Calculated properties

[RPBE//rev-vdW-DF2] SiH3SiHSiH3 adsorbed on Si-terminated CoSi2(111) with 3.4 EtCp groups per nm² adsorbed beforehand, 1.49 nm² of surface per periodic cell (remark: the same calculation in rev-vdW-DF2 missed its lab check on clean surfaces; an adsorbate has partly split; the layer has a lower arrangement that the search missed): formation energy (against SiH4(g) and H2(g)) = 2.38 eV
[DFT (PBEsol)] tetragonal CuAl2 in I4/mcm, randomly placed W atoms on Al sites, defect-to-lattice-site ratio 2.9:100, corresponding to 4% of the aluminum positions: density of states at the Fermi level = 0.36 states/(eV atom)
[DFT (r2SCAN)] CdS in P63mc, wurtzite structure, in tension along [2-1-10], other stresses relaxed: shortest Cd-S distance (among the unstrained crystal's neighbours, at the highest stress) = 2.54 Å, longest Cd-S distance (among the unstrained crystal's neighbours, at the highest stress) = 2.66 Å
[HSE06 ΔSCF on r2SCAN geometries] In-Ga-O in the amorphous phase (In:Ga at. ratio 1:1), O atom (neighbours Ga at 1.81 Å (which has 4 O), In at 2.07 Å (6 O), In at 2.17 Å (5 O)), defect-free, melt-quenched sample 5 (remark: not checked against measurements; a learned potential made the glass): core-level O 1s binding-energy shift (relative to its element's mean in the defect-free film) = -0.28 eV
[DFT (r2SCAN)] amorphous In-Ga oxide (In:Ga = 1:2), O atom (bonded to 3 Ga; 3.14 Å from the defect) at interstitial H (charge +1; as a hydroxyl; nearest metals Ga at 2.5 Å, In at 2.6 Å, Ga at 2.7 Å, Ga at 2.8 Å and In at 3.2 Å) (remark: not checked against measurements; a learned potential made the glass; without the cell's charged background, about 0.2 eV higher per unit of positive charge; with the core hole its sign may differ): initial-state O 1s binding-energy shift (relative to its element's mean in the defect-free film) = -0.05 eV, initial-state O 1s binding-energy shift (relative to the same atom without the defect) = 0.11 eV
[HSE06 ΔSCF on r2SCAN+rVV10 geometries] hydroxylated (001) face of monoclinic-phase HfO2 bearing 7.6 bridging OH groups per square nanometer, F atom (bonded to Hf of the surface; F-surface Hf 1.97 Å) of reacted NF3 (split into NO (with O from the slab, on O) and 3 × F (on Hf)), adsorbed at a surface density of 0.95 × 10¹⁴ per cm² (remark: its lab check passed, but had no case like this; other products may be lower): core-level F 1s binding energy (from the vacuum level of the adsorbate-free surface, calibrated to one measured line) = 688.54 eV
[transition-state theory on PBEsol with r2SCAN+rVV10's prefactor] lone Zn ad-atom on Al(100) (remark: the same calculation in r2SCAN+rVV10 missed its lab check on barriers): rate per path of hopping in the easiest direction (25 °C) = 7.7 s⁻¹, rate per path of hopping in the easiest direction (100 °C) = 1900 s⁻¹, rate per path of hopping in the easiest direction (250 °C) = 1e+06 s⁻¹, rate per path of hopping in the easiest direction (400 °C) = 3.5e+07 s⁻¹
[DFT (r2SCAN)] substitutional Mn_Al at the coincidence boundary between Al3Sc (111) and Si-terminated 3C-SiC (111), solute in place of Al, 1.3 Å away from the interface plane, areal density one solute per 1.16 nm², 4:13 cell matching, rotation angle 13.9°, SiC in-plane strains of 4.1% and 4.1% (remark: not checked against measurements; an idealized interface, with no sites tried inside the SiC): segregation energy from a substitutional site in bulk Al3Sc (negative if bound) = 0.03 eV
[rev-vdW-DF2] CH3CH2CH2(a) → CH3CH2CH(a) + H(a) on the Rh(100) facet (remark: this method missed its lab check): activation barrier from the adsorbed reactant = 0.26 eV
[hybrid DFT (HSE06)] oxygen vacancy near the Al2O3/In0.5Ga0.5As(110) interface, 4.2 Å into the amorphous Al2O3 from interface 2, the lower (110) face of In0.5Ga0.5As against Al2O3, at a site bonded to 3 Al, Fermi level at the VBM of In0.5Ga0.5As, against O2 molecules (remark: one site in one model; includes a wider rearrangement of the stack; a lower structure may be missing; not checked against measurements): formation energy (charge +2) = 5.17 eV
[ωB97M(2) with measured sublimation enthalpies] the reaction WOF4(g) + 2 NH3(g) → W(s) + N2(g) + H2O(g) + 4 HF(g) (remark: the same calculation in ωB97M-V missed its lab check): reaction enthalpy at 298 K = 2.89 eV
[DFT (PBEsol)] cubic CaF2 in Fm-3m, Cr(i), in the lowest-energy configuration along its migration path (remark: depends on the cell's size; not checked against measurements): relaxation volume (charge +1, Fermi level at the valence band top) = 13.7 Å³, relaxation volume (charge +1, Fermi level at the conduction band bottom) = 24.6 Å³
[DFT (r2SCAN)] low quartz (SiO2), C(O)-V(O) associate, net magnetization 1 μB (q = +3), 0 μB (q = +2), metastable geometry for q = +2 (remark: one charge is never the lowest (negative U); a lower electronic state was found; the pair isn't bound at some charges; an unsure charge correction; one vibration describes it poorly; such values missed their lab check): Huang Rhys factor (charge +3, from the geometry of charge +2) = 49, effective phonon energy (charge +3, along the +3/+2 configuration coordinate) = 41 meV, Huang Rhys factor (charge +2, from the geometry of charge +3) = 61, effective phonon energy (charge +2, along the +3/+2 configuration coordinate) = 31 meV, emission width at 0 K (electron capture at charge +3) = 0.53 eV
[r2SCAN ΔSCF on r2SCAN+rVV10 geometries] clean wz-ZnO(10-10) surface, surface Zn atom (bonded to 3 O, and to O of the adsorbate; level with the adsorbate-free surface's top heavy atom; Zn-O 1.93 to 2.07 Å, Zn-adsorbate O 1.94 Å) beside reacted HCOOH (split into CHO2 (on Zn) and H (on O)), adsorbed at a surface density of 0.75 × 10¹⁴ per cm² (remark: other products may be lower): core-level Zn 2p3/2 binding-energy shift (relative to the substrate's own line) = 0.65 eV, initial-state part of the Zn 2p3/2 shift (relative to the substrate's own line) = 0.35 eV, final-state (screening) part of the Zn 2p3/2 shift (relative to the substrate's own line) = 0.30 eV
[DFT (r2SCAN)] Sr-doped polar orthorhombic (Pca2_1) Hf0.5Zr0.5O2 with Sr on 3.12% of cation sites, compensating vacancies on 1.56% and uncompensated vacancies on 3.12% of the O sites, stress-free, one Zr16Hf15SrO61 SQS, monodomain, 1 = long axis, 3 = polarization direction with fluorite as the nonpolar reference (remark: not checked against measurements): piezoelectric constant e33 = -1.12 C/m², piezoelectric constant e31 = -1.15 C/m², piezoelectric constant e32 = -1.30 C/m², piezoelectric constant e15 = 0.01 C/m², piezoelectric constant e24 = 0.75 C/m²
[DFT (r2SCAN)] hexagonal La2O3, V(O)-H(i) associate, charge +1, at a 6-fold site of O, D3d symmetry, local vibrational mode: the highest of 2 (remark: the H fills the vacancy): isotope shift of the harmonic wavenumber (D in place of the defect's H) = -209.6 cm-1, harmonic H/D wavenumber ratio (D in place of the defect's H) = 1.362